DFT results

PW91 predicts that H2TiTeO6 in R-3 has a calculated band gap of 1.83 eV.

PBEsol predicts that SrBi3 in Pm-3m (remark: doubtful) has a density of states within about 0.2 eV of the Fermi level of 0.478 states/eV per atom and a mean Fermi velocity of 9.274 10⁵ m/s.

PBE gives ordered Ba0.5Sr0.5Sb2O6 in P2/m, monoclinic a volume of 15.8 Å³/atom.

CHGNet 0.3.0 (machine-learned potential) gives BiLaO3 in R3c (at 5 GPa) an elastic constant C44 of 19.62 GPa, a Poisson's ratio (Hill average) of 0.359, a longitudinal speed of sound in a polycrystal of 3.540 km/s, a transverse speed of sound in a polycrystal of 1.658 km/s and an elastic Debye temperature of 219.8 K.